Within r2SCAN+rVV10, an unsupported (110) nanosheet comprising 2 cationic layers of t-HfO$_2$ (P42/nmc) (indexed on a 3.6 × 3.6 × 5.2 Å cell, bare, held to its symmetry) (remark: not checked against measurements; keeps its phase only while its symmetry is held; the k-mesh can miss a band edge) is found to have an electron affinity measured from the bulk E$_C$ to the mean of the two surface vacuum levels of 2.50 eV.

a free-standing (111) film of 5 cation layers cut from monoclinic (P21/c) Hf0.5Zr0.5O2 (Hf and Zr in alternate planes, with 4 H2O taken up on each face per 49 Å² cell) was studied in one-shot HSE06 on r2SCAN+rVV10 orbitals and geometries (remark: not checked against measurements; sensitive to the arrangement of H; the k-mesh can miss a band edge), where its electron affinity (E$_{vac}$ − bulk E$_C$), higher-E$_{vac}$ face equals 1.70 eV and its electron affinity from the bulk CBM at the surface with the lower vacuum level equals 1.58 eV.

a freestanding anatase-phase (I41/amd) TiO$_2$ nanosheet with (112) faces and 6 cation layers (with 1 HF taken up on each face per 29 Å² cell) was studied in one-shot HSE06 on r2SCAN+rVV10 orbitals and geometries (remark: not checked against measurements; sensitive to the arrangement of H; one-shot gaps come out too wide in this compound; the k-mesh can miss a band edge), where its electron affinity χ (two-surface average) equals 4.69 eV and its computed energy band gap (counting any surface states) equals 4.27 eV.

a substrate-free film of 8 cation planes cut parallel to (100) from a halite-type MgO crystal (Fm-3m) (bare) was studied in one-shot HSE06 on r2SCAN+rVV10 orbitals and geometries (remark: not checked against measurements; the k-mesh can miss a band edge), where its electron affinity measured from the bulk E$_C$ to the mean of the two surface vacuum levels equals -0.35 eV.

Within one-shot HSE06 on r2SCAN+rVV10 orbitals and geometries, a substrate-free film of 4 cation planes cut parallel to (100) from a halite-type GaN crystal (Fm-3m) (bare) (remark: not checked against measurements; the k-mesh can miss a band edge) is found to have an electron affinity measured from the bulk E$_C$ to the mean of the two surface vacuum levels of 3.45 eV.

a free-standing (01-11) film of 6 cation layers cut from hexagonal (P-3m1) La2O3 (indexed on a 3.9 × 3.9 × 6.1 Å cell, bare) was studied in HSE06 on r2SCAN+rVV10 geometries (remark: not checked against measurements; the k-mesh can miss a band edge), where its electron affinity measured from the bulk E$_C$ to the mean of the two surface vacuum levels equals 0.49 eV.

Within r2SCAN+rVV10, an unsupported (100) nanosheet comprising 8 cationic layers of t-ZrO$_2$ (P42/nmc) (indexed on a 3.6 × 3.6 × 5.2 Å cell, 1×2 cell, bare) (remark: not checked against measurements; it may have no barrier to the lower form; only metastable; the k-mesh can miss a band edge) is found to have an electron affinity (E$_{vac}$ − bulk E$_C$), higher-E$_{vac}$ face of 2.51 eV and an electron affinity from the bulk CBM at the surface with the lower vacuum level of 2.10 eV.

Within one-shot HSE06 on r2SCAN+rVV10 orbitals and geometries, an unsupported 6-cation-layer slab model of the rutile (P42/mnm) GeO$_2$ (101) surface (2×1 cell, with 2 H2O taken up on each face per 46 Å² cell) (remark: not checked against measurements; sensitive to the arrangement of H; the k-mesh can miss a band edge) is found to have an electron affinity measured from the bulk E$_C$ to the mean of the two surface vacuum levels of 4.50 eV.